## Pd on Zr's site in amorphous Zr41Si11N48, mean over sites
DFT (r2SCAN) results
remark: not checked against measurements; a learned potential made the glass; some hops differ from the host atom's; some hops don't start from their lowest state; sites were chosen for an easy hop of the host's atom
binding energy to a neighbouring Zr vacancy (positive if they attract): -0.89 eV

## substitutional Pd on the Zr site in amorphous Ni50Zr50, mean over sites
PBEsol on r2SCAN geometries results
remark: not checked against measurements; a learned potential made the glass; only 1 site gave a value; sites were chosen for an easy hop of the host's atom
binding energy to a neighbouring Zr vacancy (positive if they attract): -0.27 eV
barrier to hop into a neighbouring Zr vacancy: 0.53 eV